Computed values

Calculations on Li on Al's site next to a vacancy of N in wurtzite AlN (P63mc) (charge -2, spin 1/2, about Cs symmetry, nucleus: Al with 3 N at 1.92 to 1.96 Å, 2.99 Å from the atom with the most spin, mean of 2 alike) with r2SCAN on HSE06 geometries (remark: the sign means little, as η is near 1) yield a ²⁷Al nuclear quadrupole coupling constant (NQCC) of -4.79 MHz.